DFT results

reaction CoCp2* → Co(cyclo[CCHCHCHCH])(Cp)* + H* on Co(0001) by rev-vdW-DF2 (remark: this method missed its lab check; it probably has a faster way to split) → activation energy from the adsorbed reactant 0.27 eV, transition-state energy referenced to the vapour-phase reactant -1.14 eV
initially clean β-Si3N4(10-10) surface after adsorption of 6.8 HF molecules per nm², A = 1.32 nm² per surface cell by RPBE//r²SCAN+rVV10 (remark: a rebuilt layer, which a real surface needn't reach) → ΔE_vac vs. the unmodified surface (referenced to the potential deep in the slab) -0.56 eV
one Ni atom on free-standing monolayer 1H-WS2 with one S vacancy in the upper face by r²SCAN+rVV10 (remark: this method missed its lab check) → binding energy at the global-minimum site with respect to the free atom, positive if bound 4.25 eV, energy at the penetration transition state, referenced to the free atom 0.51 eV, energy relative to bulk Ni at its deepest site 0.60 eV, E_f of the penetration transition state (μ_Ni = bulk Ni) 5.36 eV, ΔE at the most stable site, relative to an adatom on the defect-free sheet -1.25 eV, energy change from an adatom on the pristine sheet to the transition state for crossing the sheet 3.50 eV
Ru(dmbd)(CO)3 adsorbed on Ru(0001) precovered with 7.5 NH per nm², 1.59 nm² cell, dmbd: 2,3-dimethylbutadiene by r²SCAN+rVV10//rev-vdW-DF2 (remark: the same calculation in rev-vdW-DF2 missed its lab check on clean surfaces) → adsorbate binding energy (negative = attractive) -3.65 eV